Calculated properties

Formula, Symmetry, Case, Functional, Surface energy [J/m2]
Ba4ZrO6, R-3c, (12-32) surface plane, r2SCAN meta-GGA, 0.75
BaRhP, P213, (221) surface plane, r2SCAN meta-GGA, 0.97